{"formula": "RbRuO4", "sg": "I41/a", "xc": "r²SCAN shifted to the HSE06 gap", "n_o(589 nm)": 1.94, "RI at 589 nm (along c)": 2.14}
{"formula": "PdAsSe4", "sg": "P2/m", "xc": "r²SCAN+rVV10", "average Bader charge of Pd [e]": 0.32, "average Bader charge of As [e]": 0.65, "average Bader charge of Se [e]": -0.24}